DFT results

Calculations on HgVCl₂ in P3̄m1, No. 164 with r2SCAN+U+rVV10 shifted to the HSE06 gap yield a static refractive index n(0) of 2.33, an ε_∞ of 5.43, a refractive index at 589 nm of 2.68, a Δn (long-wavelength limit) of 0.410, a birefringence Δn at 589 nm of 0.808 and a photon energy hν at the 1 per micron onset of direct absorption of 2.55 eV.

With r2SCAN+rVV10 shifted to the HSE06 gap, we obtain for Tl₄IBr₃ in Cmmm, No. 65 a static refractive index n(0) of 2.26, an ε_∞ of 5.10, a refractive index at 589 nm of 2.41, a Δn (long-wavelength limit) of 0.003, a birefringence Δn at 589 nm of 0.004 and a photon energy hν at the 1 per micron onset of direct absorption of 2.76 eV.

Calculations on CsMnICl₆ in C2, No. 5 with r2SCAN+U+rVV10 shifted to the HSE06 gap yield a static refractive index n(0) of 2.06, an ε_∞ of 4.25, a refractive index at 589 nm of 2.19, a Δn (long-wavelength limit) of 0.571, a birefringence Δn at 589 nm of 0.738 and a photon energy hν at the 1 per micron onset of direct absorption of 1.39 eV.

With r2SCAN shifted to the HSE06 gap + spin-orbit coupling, we obtain for KNaPo in Pnma, No. 62 a static refractive index n(0) of 2.29, an ε_∞ of 5.23, a refractive index at 589 nm of 2.55, a Δn (long-wavelength limit) of 0.026, a birefringence Δn at 589 nm of 0.085 and a photon energy hν at the 1 per micron onset of direct absorption of 1.43 eV.

Calculations on LiAlCr₄S₈ in F4̄3m, No. 216 with r2SCAN shifted to the HSE06 gap yield a static refractive index n(0) of 2.66, an ε_∞ of 7.05, a refractive index at 589 nm of 2.89, a photon energy hν at the 1 per micron onset of direct absorption of 2.86 eV, a calculated blueshift of the absorption onset from the bandgap of 0.28 eV and a photon energy hν at the 10 per micron onset of direct absorption of 3.03 eV.

Calculations on Ba₃Gd₂IrO₉ in P3̄m1, No. 164 with r2SCAN shifted to the HSE06 gap yield a static refractive index n(0) of 2.30, an ε_∞ of 5.29, a refractive index at 589 nm of 2.43, a Δn (long-wavelength limit) of 0.021, a birefringence Δn at 589 nm of 0.082 and a photon energy hν at the 1 per micron onset of direct absorption of 1.82 eV.

With r2SCAN+U shifted to the HSE06 gap, we obtain for MgMnFeO4 in P4122 a static refractive index n(0) of 2.04, an ε_∞ of 4.17, a refractive index at 589 nm of 2.13, a Δn (long-wavelength limit) of 0.181, a birefringence Δn at 589 nm of 0.216 and a photon energy hν at the 1 per micron onset of direct absorption of 2.68 eV.

Calculations on KBiSn₂F₈ in P2/m, No. 10 with r2SCAN shifted to the HSE06 gap + spin-orbit coupling yield a static refractive index n(0) of 1.83, an ε_∞ of 3.35, a refractive index at 589 nm of 1.89, a Δn (long-wavelength limit) of 0.095, a birefringence Δn at 589 nm of 0.123 and an Abbe number of 19.

With r2SCAN shifted to the HSE06 gap, we obtain for PbZnSiO4 in Pna21 a static refractive index n(0) of 1.89, an ε_∞ of 3.58, a refractive index at 589 nm of 1.93, a Δn (long-wavelength limit) of 0.014, a birefringence Δn at 589 nm of 0.016 and an Abbe number of 31. Experiment gives it a refractive index of 1.95 (larsenite, at 589 nm).

Calculations on Cs₄AuCl₃ in Cmmm, No. 65 with r2SCAN+rVV10 shifted to the HSE06 gap yield a static refractive index n(0) of 1.73, an ε_∞ of 3.00, a refractive index at 589 nm of 1.79, a Δn (long-wavelength limit) of 0.004, a birefringence Δn at 589 nm of 0.008 and an Abbe number of 19.

Calculations on Li₂MnAlS₄ in P2/m, No. 10 with r2SCAN shifted to the HSE06 gap yield a static refractive index n(0) of 3.42, an ε_∞ of 11.7, a refractive index at 589 nm of 2.56, a Δn (long-wavelength limit) of 1.284, a birefringence Δn at 589 nm of 0.767 and a photon energy hν at the 1 per micron onset of direct absorption of 0.98 eV.

Calculations on Sr2AgGaF8 in C2/m with r2SCAN shifted to the HSE06 gap yield a static refractive index n(0) of 1.49, an ε_∞ of 2.23, a refractive index at 589 nm of 1.50, a Δn (long-wavelength limit) of 0.016, a birefringence Δn at 589 nm of 0.016 and an Abbe number of 74.

Calculations on C₅H₁₆NO₅P in P1̄, No. 2 with r2SCAN+rVV10 shifted to the HSE06 gap yield a static refractive index n(0) of 1.54, an ε_∞ of 2.37, a refractive index at 589 nm of 1.55, a Δn (long-wavelength limit) of 0.023, a birefringence Δn at 589 nm of 0.023 and an Abbe number of 83.

Calculations on RbGdS2 in R-3m with r2SCAN+rVV10 shifted to the HSE06 gap yield a static refractive index n(0) of 2.17, an ε_∞ of 4.71, a refractive index at 589 nm of 2.28, a Δn (long-wavelength limit) of 0.099, a birefringence Δn at 589 nm of 0.128 and an Abbe number of 14.

Calculations on ZnGaAlSe₄ in I4̄, No. 82 with r2SCAN shifted to the HSE06 gap yield a static refractive index n(0) of 2.48, an ε_∞ of 6.14, a refractive index at 589 nm of 2.64, a Δn (long-wavelength limit) of 0.015, a birefringence Δn at 589 nm of 0.011 and a photon energy hν at the 1 per micron onset of direct absorption of 2.60 eV.

Calculations on Cs₂CeP₂S₇ in C2, No. 5 with r2SCAN+rVV10 shifted to the HSE06 gap yield a static refractive index n(0) of 1.94, an ε_∞ of 3.78, a refractive index at 589 nm of 1.99, a Δn (long-wavelength limit) of 0.089, a birefringence Δn at 589 nm of 0.098 and an Abbe number of 32.

Calculations on CsPb(BF₄)₃ in Cm, No. 8 with r2SCAN shifted to the HSE06 gap yield a static refractive index n(0) of 1.42, an ε_∞ of 2.01, a refractive index at 589 nm of 1.43, a Δn (long-wavelength limit) of 0.006, a birefringence Δn at 589 nm of 0.007 and an Abbe number of 77.

Calculations on KCaBiCl6 in P-31c with r2SCAN shifted to the HSE06 gap + spin-orbit coupling yield a static refractive index n(0) of 1.82, an ε_∞ of 3.30, a refractive index at 589 nm of 1.88, a Δn (long-wavelength limit) of 0.033, a birefringence Δn at 589 nm of 0.038 and an Abbe number of 17.

Calculations on CdMnGa₄S₈ in P4̄, No. 81 with r2SCAN shifted to the HSE06 gap yield a static refractive index n(0) of 2.28, an ε_∞ of 5.22, a refractive index at 589 nm of 2.38, a Δn (long-wavelength limit) of 0.016, a birefringence Δn at 589 nm of 0.017 and an Abbe number of 18.

With r2SCAN shifted to the HSE06 gap, we obtain for melilite-type Ca₂ZnGe₂O₇ a static refractive index n(0) of 1.74, an ε_∞ of 3.01, a refractive index at 589 nm of 1.76, a Δn (long-wavelength limit) of 0.050, a birefringence Δn at 589 nm of 0.052 and an Abbe number of 46.

With r2SCAN shifted to the HSE06 gap, we obtain for AlPuF₆ in Fm3̄m, No. 225 a static refractive index n(0) of 1.39, an ε_∞ of 1.94, a refractive index at 589 nm of 1.40, an Abbe number of 81, a photon energy hν at the 1 per micron onset of direct absorption of 4.30 eV and a calculated blueshift of the absorption onset from the bandgap of 0.28 eV.

Calculations on KBaSbS₄ in P2₁/m, No. 11 with r2SCAN+rVV10 shifted to the HSE06 gap yield a static refractive index n(0) of 2.11, an ε_∞ of 4.44, a refractive index at 589 nm of 2.20, a Δn (long-wavelength limit) of 0.038, a birefringence Δn at 589 nm of 0.047 and an Abbe number of 14.

Calculations on Cs₂CdBrCl₃ in Immm, No. 71 with r2SCAN+rVV10 shifted to the HSE06 gap yield a static refractive index n(0) of 1.71, an ε_∞ of 2.94, a refractive index at 589 nm of 1.74, a Δn (long-wavelength limit) of 0.021, a birefringence Δn at 589 nm of 0.025 and an Abbe number of 34.

With r2SCAN+rVV10 shifted to the HSE06 gap, we obtain for C₁₂H₁₁BrN₂O₂ in P1̄, No. 2 a static refractive index n(0) of 1.83, an ε_∞ of 3.34, a refractive index at 589 nm of 1.91, a Δn (long-wavelength limit) of 0.595, a birefringence Δn at 589 nm of 0.750 and a photon energy hν at the 1 per micron onset of direct absorption of 3.41 eV.

Calculations on C₁₂H₁₂Cu₂N₈ in P2₁/c, No. 14 with r2SCAN+rVV10 shifted to the HSE06 gap yield a static refractive index n(0) of 1.87, an ε_∞ of 3.51, a refractive index at 589 nm of 1.97, a Δn (long-wavelength limit) of 0.390, a birefringence Δn at 589 nm of 0.475 and an Abbe number of 8.7.

With r2SCAN+rVV10 shifted to the HSE06 gap, we obtain for C₄H₁₄Cl₄HgN₂ in P2₁/c, No. 14 a static refractive index n(0) of 1.77, an ε_∞ of 3.13, a refractive index at 589 nm of 1.81, a Δn (long-wavelength limit) of 0.028, a birefringence Δn at 589 nm of 0.024 and an Abbe number of 27.

Calculations on Mg₃(PO₄)₂·8H₂O in C2/m, No. 12 with r2SCAN+rVV10 shifted to the HSE06 gap yield a static refractive index n(0) of 1.55, an ε_∞ of 2.40, a refractive index at 589 nm of 1.56, a Δn (long-wavelength limit) of 0.028, a birefringence Δn at 589 nm of 0.028 and an Abbe number of 90. In experiments on it, the refractive index is 1.52 (bobierrite, at 589 nm, middle principal value).

Calculations on NiBSe₃ in C2/m, No. 12 with r2SCAN+rVV10 shifted to the HSE06 gap yield a static refractive index n(0) of 4.34, an ε_∞ of 18.9, a refractive index at 589 nm of 3.91, a Δn (long-wavelength limit) of 0.883, a birefringence Δn at 589 nm of 0.500 and a photon energy hν at the 1 per micron onset of direct absorption of 0.99 eV.

Calculations on Ca₂Ag₂IrO₆ in C2/m, No. 12 with r2SCAN shifted to the HSE06 gap yield a static refractive index n(0) of 2.33, an ε_∞ of 5.43, a refractive index at 589 nm of 2.41, a Δn (long-wavelength limit) of 0.161, a birefringence Δn at 589 nm of 0.364 and a photon energy hν at the 1 per micron onset of direct absorption of 1.49 eV.

Calculations on Cs₂RbOCl in Cmcm, No. 63 with r2SCAN+rVV10 shifted to the HSE06 gap yield a static refractive index n(0) of 1.74, an ε_∞ of 3.02, a refractive index at 589 nm of 1.79, a Δn (long-wavelength limit) of 0.066, a birefringence Δn at 589 nm of 0.075 and a photon energy hν at the 1 per micron onset of direct absorption of 2.82 eV.

With r2SCAN+rVV10 shifted to the HSE06 gap, we obtain for RbKMg2P2 in P4mm a static refractive index n(0) of 2.41, an ε_∞ of 5.81, a refractive index at 589 nm of 2.65, a Δn (long-wavelength limit) of 0.027, a birefringence Δn at 589 nm of 0.049 and a photon energy hν at the 1 per micron onset of direct absorption of 2.54 eV.

Calculations on CsNiRuBr₆ in P312, No. 149 with r2SCAN+U+rVV10 shifted to the HSE06 gap yield a static refractive index n(0) of 1.95, an ε_∞ of 3.82, a refractive index at 589 nm of 2.11, a Δn (long-wavelength limit) of 0.108, a birefringence Δn at 589 nm of 0.240 and a photon energy hν at the 1 per micron onset of direct absorption of 2.07 eV.